Sc3Pt2In (P4/mmm) by GGA-PBEsol → E_f -0.97 eV per atom